When CuAl2 (θ, I4/mcm) is measured, the density is 4.27 g/cm³.
Q: What does DFT (PBEsol) give for CuAl2 [Pmmm]?
A: The lattice constant a is 2.655 Å, the unit-cell edge length b is 3.628 Å, the lattice constant c is 8.919 Å, the D_calc is 4.542 g/cm3 and the nearest-neighbor distance averaged over all atoms is 2.644 Å.

Task: estimate the optB88-vdW result for CoMoTa2 [P4/mmm] (remark: doubtful: it includes the strain energy of another functional's geometry).
Answer: ΔHf -0.16 eV/atom

Q: What does HSE06 hybrid DFT give for HfRhPtAu [Pmmm]?
A: The bulk elastic modulus is 223 GPa.

Task: estimate the rVV10 result for In2AsPSe8 [P1].
Answer: D_calc 4.704 g/cm3, nearest-neighbor distance averaged over all atoms 2.398 Å, lattice constant a 6.561 Å, unit-cell edge length b 6.578 Å, lattice constant c 8.200 Å and mean distance d_avg of the 4 nearest atoms from the In site 2.674 Å

Q: What does GW (G₀W₀@HSE06) give for POFCl2 [P21/c] (at 6 GPa)?
A: The calculated direct band gap is 9.343 eV.

Task: estimate the rVV10 result for Ni2CoFe3 [P4/mmm].
Answer: DOS near EF (about ±0.2 eV) 1.015 states/eV per atom, spin polarization near the Fermi level -18.65 % and maximum atom-resolved spin moment 2.514 Bohr magnetons

Task: estimate the GLLB-SC result for MgZn2In2Se6 [P1] (-2% biaxial strain in the (100) plane).
Answer: calculated electronic band gap 2.08 eV

Task: estimate the r2SCAN meta-GGA result for ScZn2LiO4 [I-42m].
Answer: ΔHf -2.34 eV/atom